RuW (P4/nmm)
functional: LDA+SOC
electronic DOS in a window of about ±0.2 eV centered on the Fermi energy: 1.159 states/eV per atom
mean Fermi speed: 3.853 10⁵ m/s